First-principles data

[r²SCAN] TiSi₄C₅ (#160): m_h* (harmonic average over directions) = 0.842 m_e
[optB88-vdW] W₂Mo₂Se₃Te₅ (#156), ε_biax = -4.5% in the (0001) plane, all other strains zero: m_h* (harmonic average over directions) = 0.567 m_e